β-Si3N4(0001) slab terminated by 6.0 NH2 and 6.0 NH per square nanometer of surface, surface N atom (bonded to 2 H and Si, and to Hf of the adsorbate; 0.1 Å above the adsorbate-free surface's top heavy atom; one of 3 alike) beside the adsorbed product of the step Hf-N-H* + Ti(NMe2)4 → Hf-N-Ti(NMe2)3* + HNMe2 (earlier: HfCl4 binds at N-H and loses Cl as HCl, then NH3 replaces the grafted group's Cl with NH2, releasing HCl (three times)), at a coverage of 0.67/nm²; r2SCAN on r2SCAN+rVV10 geometries (remark: the product may have lower forms); Bader charge of N (ground state): -1.62 e; Bader charge of N (with the core hole, counting its charge): -1.45 e; range of the initial-state N 1s shifts over the like atoms (highest less lowest): 0.15 eV